According to harmonic transition-state theory on optB88-vdW//rev-vdW-DF2, CH3OH* dissociation into CH3* and OH* on Mo(321) with 9.0 preadsorbed CO per nm² (in-plane cell area 1.11 nm²) (remark: the same calculation in rev-vdW-DF2 missed its lab check on clean surfaces' barriers; the layer has a lower arrangement that the search missed; the search may have missed a lower arrangement of the layer; the barrier may be too low, as DFT didn't follow the whole path) has a log10(kf/s⁻¹) at 200 °C of -1.1, a log10(kf/s⁻¹) at 300 °C of 1.6, a log10(kf/s⁻¹) at 400 °C of 3.5 and a log10(reaction probability per collision from the gas) at 300 °C, site blocking by the layer ignored of -5.2.